First-principles data

According to PBEsol (partly with r2SCAN force constants) + T-matrix and Boltzmann transport, Mg on Ga's site in ZnInGaO4 in R3m (ordered model, charge -1, no free-carrier scattering, 1e20 defects/cm³, averaged over directions) (remark: the same calculation in r2SCAN missed its lab check on dopants that give free carriers; the defect's scattering is probably a little low; the real, disordered material conducts heat much less well; probably a little high, from the phonon mesh) has a relative lowering of the 300 K lattice thermal conductivity of 4.0 % and a thermal resistivity increment ΔW (300 K) of 1.8 m K/kW.

At the LAK ΔSCF on r2SCAN geometries level, an O atom (neighbours Zn at 1.91 Å (which has 4 O), Zn at 1.97 Å (4 O), Zn at 2.07 Å (4 O), In at 2.20 Å (5 O); 2.55 Å from the defect) at interstitial H (charge -1; as H on metal; nearest metals Zn at 1.7 Å, In at 1.8 Å, Zn at 2.5 Å, In at 2.8 Å and Zn at 3.3 Å) in a-InZnO (In:Zn = 1:1) (remark: not checked against measurements; a learned potential made the glass; usually not the lowest form at this charge; without the cell's charged background, about 0.2 eV higher per unit of positive charge) shows an O 1s chemical shift in binding energy, referenced to the average of all O sites in the defect-free film of -0.19 eV.

According to harmonic transition-state theory on rev-vdW-DF2, acac* + O* → CH3C(O)CHC(CH2)O* + OH* on the Mo(111) surface (acac: acetylacetonate) (remark: this method missed its lab check on barriers) has a log10 k_fwd (s⁻¹ per site, unit coverages) at 200 °C of 5.5, a log10 k_fwd (s⁻¹ per site, unit coverages) at 300 °C of 6.7, a log10 k_fwd (s⁻¹ per site, unit coverages) at 400 °C of 7.5 and a common logarithm of the rate constant of the back reaction in s⁻¹ per site, at 300 °C and unit coverages of 8.6.

According to LDA, rutile-type TiO2 with 1 substitutional Sr on the Ti sublattice and 2 interstitial H per 16-formula-unit cell (lowest arrangement found, stress-free, space group P1) (remark: not checked against measurements; the rutile cell can't hold a distortion that may lower it) has a calculated bandgap energy of 2.0 eV.

At the r2SCAN-D4//ωB97X-D3(BJ) level, the complex formed between GaF3 and CH3 prior to the gas-phase abstraction yielding GaF2 and CH3F (doublet) (remark: not checked against measurements) shows an enthalpy change from the free reactants at 298 K of -57.3 kJ mol⁻¹.

At the r2SCAN+rVV10 level, a 4-atom Cu cluster on Ru(0001), with a full layer of H in fcc hollows (lowest form found, unreacted with the surface) (remark: this method missed its lab check; rests on an intact structure that is metastable against reacting with the surface) shows an energy gain per atom on clustering of isolated adatoms (positive if clustering is favorable) of 0.42 eV, an adatom detachment energy (one atom, final state an isolated adatom) of 0.37 eV, an energy per atom relative to the bulk metal of 0.90 eV, an E_bind per atom, free-atom reference (positive = stable) of 3.23 eV and a dissociation energy into adsorbed 2-atom and 2-atom clusters of 0.96 eV.

At the rev-vdW-DF2 level, a single Ag adatom on bare Ti-terminated TiN(111) (remark: the same calculation in r2SCAN+rVV10 missed its lab check on barriers; the program warned about an electronic state) shows a lowest hopping diffusion barrier of 0.082 eV.

At the PBEsol ΔSCF on r2SCAN+rVV10 geometries level, a Cl atom (bonded to Zr) of intact adsorbed ZrCl4 on (0001)-oriented β-Si3N4 with surface concentrations of 6.0 × 10¹⁴ NH2/cm² and 6.0 × 10¹⁴ NH/cm² (coverage 0.67 per nm²) (remark: its lab check passed, but had no case like this; less sure, as electrons probably drifted into a level that the hole pulls down) shows a Cl 2p3/2 core ionization energy (relative to the vacuum level of the surface with no adsorbate, calibrated using one experimental peak) of 202.91 eV.

According to HSE06 ΔSCF on r2SCAN+rVV10 geometries, a surface O atom (bonded to H and Al, and to Si of the adsorbate; 0.2 Å below the adsorbate-free surface's top heavy atom) beside intact adsorbed SiF2 on Al2O3 (amorphous, 7.2 surface OH per nm²) (coverage 0.90 per nm²) (remark: its lab check passed, but had no case like this; one small patch, and a learned potential made the glass; the surface is metastable, as it has a lower form; a bond of the surface opens) has an O 1s core ionization energy (relative to the vacuum level of the surface with no adsorbate, calibrated using one experimental peak) of 538.36 eV and a binding energy offset of the oxygen 1s photoemission peak from the substrate's own peak of 2.37 eV.

According to LAK on r2SCAN geometries, an O atom (bonded to 3 In and 1 Zn; 2.86 Å from the defect) at interstitial H (charge -1; as H on metal; nearest metals Zn at 1.8 Å, In at 1.8 Å, Zn at 3.0 Å, Ga at 3.0 Å and In at 3.0 Å) in In-Ga-Zn oxide (amorphous, 2:1:2 metal atomic ratio) (remark: such values missed their lab check; a learned potential made the glass; usually not the lowest form at this charge; includes a lasting rearrangement of the glass) has a ¹⁷O NMR quadrupolar coupling parameter C_Q of 1.12 MHz.

At the r2SCAN on r2SCAN+rVV10 geometries level, the reaction B-O + HF → B-F + H-O of one molecule with one B-O bond in amorphous Si28B6P4O75 (BPSG, 3 B : 2 P : 14 Si) (mean over 3 typical bonds) (remark: barely checked against measurements; the glass is a bond-switching model; probably about 0.2 eV too low, to judge by coupled cluster on molecules; at some sites the attacked bond doesn't fully break) shows a TS energy (relative to the isolated molecule and bare glass) of 0.95 eV and a transition-state energy above the molecule's lowest state beside the bond of 1.36 eV.

According to r2SCAN, oxygen vacancy (V_O) close to the interface between amorphous HfO2 and amorphous Al2O3 (0.9 Å into the amorphous Al2O3 from interface 1, total charge +2, reaction: H in the O vacancy + H on a nearby anion → the vacancy + H2) (remark: one path at one site in one model; the reactants have a lower arrangement; not checked against measurements) has a forward energy barrier of 0.09 eV and an energy of the final state relative to the initial state of -2.02 eV.